Calculated properties

| compound | symmetry | system | functional | remark | result |
|---|---|---|---|---|---|
| In2STeSe | #9 | - | r²SCAN | - | average ε∞ 6.839; orientationally averaged refractive index in the long-wavelength limit 2.615 |
| In2AsAlSb4 | #6 | - | PBEsol | - | minimum optical phonon frequency ω_min at the Γ point (imaginary modes negative) 27.79 1/cm |
| Hg4BeSe4Te | Imm2 | - | PBEsol | - | ΔEf -0.23 eV atom⁻¹ |
| rock-salt NbC | #225 | - | HISS | - | electronic density of states near the Fermi level (within about 0.4 eV) 0.261 states/eV per atom |
| YLuO2H2 | #115 | - | r²SCAN | - | average volume per atom 11.8 Å^3/atom |
| Sr4SiGeO8 | F222 | +0.75% shear strain between [100] and [001] | r²SCAN | - | strain energy Es 0.073 meV atom⁻¹; stress in shear 0.204 GPa |
| PtNiSi | #156 | - | vdW-DF-C09 | - | ΔEf -0.52 eV atom⁻¹ |
| AcScTeO6 | #149 | - | HSE12+SOC | - | calculated Eg (direct) 5.233 eV |
| SnGe5 | #186 | - | r²SCAN | metallic, and in good metals electrons carry most of the heat; the lattice part leaves out scattering by electrons, so may be too high | minimum optical phonon frequency ω_min at the Γ point (imaginary modes negative) 34.87 1/cm; κl,avg (300 K) 25.97 W/(m K); lattice thermal conductivity perpendicular to the c axis at 300 K 30.68 W/(m K); lattice contribution to the c-axis thermal conductivity at 300 K 16.53 W/(m K); mean κ_lat of the monoisotopic crystal at T = 300 K 28.80 W/(m K) |
| HfZr3Ta4N4 | I4mm | - | r²SCAN | - | cell parameter a 4.712 Å; c-axis lattice parameter 15.54 Å; calculated density 11.86 g/cm³; average distance from each atom to its closest neighbor 2.147 Å |
| Cu2GeS2Te | #44 | +2% uniaxial deformation along [010] | PBEsol | without LO-TO splitting | top zone-centre optical mode 349 1/cm |
| Ag2CdSiTe4 | #121 | - | HSE06 | - | average volume per atom 31.7 Å^3/atom |